Calculated properties

optB88-vdW//rev-vdW-DF2 run on elementary step *MoO2F2 + *BH2 → *MoO2F + *BH2F on the Mo(110) surface (remark: the same calculation in rev-vdW-DF2 missed its lab check; the saddle is only one stage's, and another may be higher; DFT didn't follow the whole path) finished: activation energy relative to the separately adsorbed reactants = 0.75 eV
r2SCAN+rVV10//rev-vdW-DF2 run on the reaction CH2C(C)C(CH2)CH2* + O* → CH2C(C)C(CH)CH2* + OH* on Ru(10-15) (remark: the same calculation in rev-vdW-DF2 missed its lab check) finished: activation energy relative to the separately adsorbed reactants = 1.77 eV